compound  symmetry  case  method  calculated electronic band gap [eV]  observed
Ir7Zn  Fm-3m  -  DFT-PBEsol  0.00  -
FeAsP  P2/m  at the lattice parameters of RuAsP  DFT-r2SCAN  0.38  -
PbFCl-type GdOCl  -  +3% uniaxial strain parallel to [001]  DFT-HSE06  5.98  -
Cs2SrZn2S4  C2/m  -  DFT-HSE06  3.55  -
Gd2Co2B3C  P1  external pressure of 3 GPa  DFT-HSE06  0.00  -
KAg3ZrSe2S2  Cmm2  (001) in-plane biaxial strain of +1%  r2SCAN0  3.04  -
Cu2Al2SiGeSe8  C2  -  DFT-HSE06  2.28  -
IrAgCu2Al4  P3m1  -  rev-vdW-DF2  0.00  -
NbCo4B2  Cmmm  without spin polarization  DFT-r2SCAN  0.00  -
ZrTiSn2S8  C2/m  -  DFT-HSE06  0.99  -
Cr2O  Pbcn  -  PBEsol+DMFT  0.00  -
orthorhombic Bi2S3  -  -2% uniaxial strain parallel to [001]  HSE06+D3(BJ)  1.97  unstrained Bi2S3 (orthorhombic, Pnma): band gap 1.3 eV
In5N3As2  I4/mmm  external pressure of 12 GPa  DFT-PBEsol  0.00  -
Hf4Mo  C2/m  -  DFT-PBEsol  0.00  -
CaTl2Bi2  Cmcm  -  DFT-PBEsol  0.00  -
C6H6O4  P21  -  HSE06+D3  4.83  -
Sb2Sc2Se3Te3  R3m  (0001) in-plane biaxial strain of -0.5%  r2SCAN+D3(BJ)  0.56  -
TaCo4Al3  P4/mmm  -  WC  0.00  -
La2TaPt4Si3  P-4m2  -  DFT-HSE06  0.00  -
AuIn  Pnma  +3.6% uniaxial strain parallel to [100]  DFT-HSE06  0.00  unstrained AuIn (phase not stated): band gap 0 eV (a metal, no gap)
BeSiP2  Amm2  -  DFT-PBEsol  0.00  -
ZrB12  Fm-3m  (111) in-plane biaxial strain of -1.2%  DFT-HSE06  0.00  unstrained ZrB12 (Fm-3m): band gap 0 eV (a metal, no gap)
NpSO5  -  free-standing 2D crystal, both in-plane lattice constants changed by +1.2%  DFT-HSE06  3.04  -
Sc3InAl2N6  Amm2  -2.4% uniaxial strain along [010]  DFT-HSE06  1.69  -